Calculated properties

Sb diffusion along the coincidence interface of Rh(111) with Al-terminated α-Al$_{2}$O$_{3}$(0001) (matched at 3:1 surface cells, rotated by 30°, Al2O3 strained by -2.2% and -2.2%) was studied in RPBE (remark: the same calculation in r2SCAN missed its lab check; an idealized interface; the cell's two interfaces act on each other across the thin layer), where its excess energy of Sb on a substitutional site over the most favorable Sb configuration there equals 0.00 eV and its E(Sb_Rh + V_Rh pair) − E(most stable Sb state there) equals 0.42 eV.